Calculated properties

Y4Ag4Se3STe4 (space group Pm) | HSE06 | energy of mixing from YAgSeTe and YAgSTe in the R-3m structure 3.550 meV/atom